crystal, symmetry, system, method, remark, Bader charge of the Se atom (defect charge -1) [e], Bader charge of the Se atom (defect charge -2) [e], Bader charge of the Se atom (defect charge -3) [e], Bader charge of the Se atom (defect charge -4) [e]
HfO2, Pca21, "Se on O's site, on the 4a site with 3 Hf + 1 O neighbours at a mean 2.21 Å", r²SCAN, "this charge state isn't settled; may be far off, from a poor partition", -1.08, -1.06, -1.11, -1.08